formula & space group & observed & method & result \\
\hline
Ar$_{2}$YInF$_{6}$ & Fm-3m & - & HSE06 & ΔH$_{f}$ -2.70 eV atom⁻¹ \\
CuSiB$_{6}$ & Pbcn & - & HSEsol & calculated energy gap 1.83 eV \\
M-type LuTaO4 & C2/c & LuTaO4 (phase not stated): density 9.75 g/cm³ & r2SCAN+rVV10 & density 9.92 g/cm^3; cohesive energy 7.63 eV atom⁻¹ \\
PtNiYSi$_{2}$ & P4/nmm & - & r2SCAN & ΔH$_{f}$ -1.00 eV atom⁻¹ \\
IrBS₃ & C2/m & - & r2SCAN & density 6.58 g/cm^3; cohesive energy 4.78 eV atom⁻¹; DOS(E$_{F}$) 0.04 per eV per atom \\
Be$_{4}$OF$_{6}$ & P4$_{2}$/nmc & - & r2SCAN+rVV10 & net magnetization 0.00 Bohr magnetons per atom \\
Fe2O3 & P-31c & Fe2O3 (maghemite): saturation magnetisation 0.52 T; Fe2O3 (α, corundum, R-3c): ordered moment 5 μB (for Fe, approximate, neutron diffraction) & HSE06 & maximum atomic magnetic moment μ$_{max}$ 4.03 μB; saturation magnetisation μ_0M_s 0.00 T; energetic preference for ferromagnetism over the lowest-lying alternative ordering -247 meV per magnetic atom \\
BeZn$_{3}$Se$_{4}$ & P-43m & - & HSE06 & net magnetization 0.00 Bohr magnetons per atom \\
PtPbBa$_{2}$O$_{6}$ & Fm-3m & - & PBE & maximum atomic magnetic moment μ$_{max}$ 0.21 μB; saturation magnetisation μ_0M_s 0.05 T; magnitude of the spin polarisation P at the Fermi energy 36 %; energetic preference for ferromagnetism over the lowest-lying alternative ordering 3 meV per magnetic atom \\
SnNb$_{3}$Ti$_{4}$ & P4/mmm & - & PBE & ΔH$_{f}$ -0.11 eV atom⁻¹ \\
GaRuU & P-62m & - & r2SCAN & energy released on reaction with ice 3.09 eV per molecule \\
CaIrSb & Pnma & - & r2SCAN & modulus of elasticity in shear 38 GPa; Young's modulus of elasticity 102 GPa \\